Calculations on a Ga atom (bonded to 4 O; 2.75 Å from the defect) at an O vacancy holding two H (charge 0; as two H on metals; the missing O was bonded to 1 In, 1 Ga and 1 Zn; nearest metals Ga at 1.9 Å, Zn at 2.3 Å, In at 2.5 Å, Ga at 2.8 Å and Ga at 3.1 Å) in amorphous InGaZnO4 with r2SCAN (remark: such values missed their lab check; a learned potential made the glass; includes a lasting rearrangement of the glass) yield a quadrupole interaction constant C_Q of the ⁷¹Ga nucleus of -17.2 MHz and an EFG asymmetry parameter η of 0.57.